orthorhombic ScTeBr (Pmmn) | r²SCAN+rVV10 | in-plane electron mass: 1.0 m_e | DOS effective mass m_d* of the conduction band: 2.3 m_e | effective DOS N_c (T = 300 K): 8.8e+19 per cm³ | energy offset of the second conduction band from the first: 0.00 eV | hole effective mass: 0.40 m_e | effective hole mass in the layer plane: 0.27 m_e
orthorhombic SiSe (Imma) | r²SCAN+rVV10 | in-plane electron mass: 0.20 m_e | DOS effective mass m_d* of the conduction band: 1.1 m_e | effective DOS N_c (T = 300 K): 2.8e+19 per cm³ | energy offset of the second conduction band from the first: 1.23 eV | hole effective mass: 0.47 m_e | effective hole mass in the layer plane: 0.36 m_e